First-principles data

Task: estimate the PBEsol0 result for Ga<sub>2</sub>AlBAs<sub>4</sub> (space group No. 6) (+0.75% strain applied along the [100] axis).
Answer: computed band gap 1.82 eV

Task: estimate the PBEsol result for In<sub>3</sub>AlAs<sub>4</sub> (space group No. 8) (-0.5% biaxial strain parallel to (001)) (remark: doubtful: the gap is so narrow that the bands may be crossed or inverted).
Answer: computed band gap 0.13 eV

Task: estimate the PBEsol result for Ni<sub>6</sub>Ge<sub>2</sub>P (space group No. 189) (-1% biaxial strain parallel to (0001)).
Answer: computed band gap 0.00 eV

Task: estimate the HSE06@PBE result for BaBr<sub>2</sub> (space group No. 62) (using the BaI<sub>2</sub> cell parameters).
Answer: computed band gap 5.06 eV

Task: estimate the GW (G₀W₀@PBE) result for 3C-AlN.
Answer: computed band gap 4.65 eV
In the lab, it shows a band gap of 5.34 eV (zinc blende, indirect).

Task: estimate the GW (G₀W₀@PBE) result for alpha-cristobalite SiO2 (space group P41212) (+2.25% shear strain between [110] and [001]).
Answer: computed band gap 8.71 eV
In experiments on unstrained SiO2 (phase not stated), the band gap is 9.0 eV (300 K).

Q: What does GW (G₀W₀@PBE) give for CaI<sub>2</sub> (space group No. 58)?
A: The computed band gap is 5.51 eV.
As measured, CaI2 (P-3m1) has a band gap of 6.0 eV.

Q: What does GLLB-SC give for GeSiC<sub>2</sub> (space group No. 115) (-0.75% biaxial strain parallel to (001))?
A: The computed band gap is 2.50 eV.

Q: What does PBE give for ScAl3O6 (space group Cm) (+3.6% biaxial strain in the (100) plane)?
A: The computed band gap is 4.01 eV.

Task: estimate the r2SCAN result for Al5P4As (space group I-4) (-1.2% uniaxial strain along [001]).
Answer: computed band gap 1.77 eV

Task: estimate the HSE06@PBE result for SnSiC<sub>2</sub> (space group No. 115) (+3% biaxial strain parallel to (110)).
Answer: computed band gap 1.42 eV

Q: What does HSE06@PBE give for spinel MgGa2O4 (space group Fd-3m) (+2% biaxial strain in the (001) plane)?
A: The computed band gap is 4.51 eV.

Q: What does vdW-DF-C09 give for CrPC (space group No. 166)?
A: The computed band gap is 0.00 eV.

Q: What does optB88-vdW give for K<sub>2</sub>Na<sub>2</sub>OI<sub>2</sub> (space group No. 139) (+3.6% biaxial strain parallel to (001))?
A: The computed band gap is 1.46 eV.

Q: What does PBEsol give for Al<sub>4</sub>PAsSb<sub>2</sub> (space group No. 160)?
A: The computed band gap is 0.49 eV.

Task: estimate the GW (G₀W₀@PBE) result for Ga<sub>6</sub>PAs<sub>5</sub> (space group No. 8) (-2.25% biaxial strain parallel to (001)).
Answer: computed band gap 1.28 eV

Q: What does PBEsol give for Ga<sub>2</sub>Al<sub>2</sub>B<sub>3</sub>As<sub>7</sub> (space group No. 119) (-1.2% strain applied along the [100] axis)?
A: The computed band gap is 0.48 eV.

Q: What does WC give for HfTaSi (space group No. 38)?
A: The computed band gap is 0.00 eV.

Q: What does PBE give for RhIrO<sub>4</sub> (space group No. 65) (strained +2.25% in shear between [100] and [001])?
A: The computed band gap is 0.00 eV.

Task: estimate the GW (G₀W₀@PBE) result for rock-salt PbTe (at 6 GPa).
Answer: computed band gap 0.58 eV
In experiments on PbTe (Fm-3m) at ambient pressure, the band gap is 0.32 eV (298 K).

Q: What does HSE06@PBE give for InAlSb<sub>2</sub> (space group No. 115)?
A: The computed band gap is 1.33 eV.

Q: What does HSE06 give for PbHfN2 (space group P3m1)?
A: The computed band gap is 1.75 eV.

Q: What does WC give for LiNaO (space group No. 129) (ε<sub>biax</sub> = -2.4% in the (001) plane, all other strains zero)?
A: The computed band gap is 3.51 eV.

Task: estimate the r2SCAN result for Li<sub>4</sub>NbZn<sub>3</sub>O<sub>8</sub> (space group No. 166).
Answer: computed band gap 0.00 eV